| formula | system | method | remark | shortest Hf_ads–Ta_surf bond distance [Å] | shortest C_ads–Ta_surf bond distance [Å] | largest Hf-C bond length change upon adsorption [Å] | largest Hf-N bond length change upon adsorption [Å] | maximum adsorption-induced C–C bond length change [Å] |
|---|---|---|---|---|---|---|---|---|
| HfCp(NMe2)3 on bare Ta(110) | intact molecule, surface coverage 0.81 nm^-2 | r²SCAN+rVV10 | partly dissociated, with a bond stretched by over 18% | 3.01 | 2.28 | 2.377 | 0.153 | 0.134 |